Simulation summary

[HLE17] HfCs2Br5I in I4mm, No. 107, (110) in-plane biaxial strain of +2% (remark: doubtful): directionally averaged hole effective mass (harmonic mean) = 1.508 m0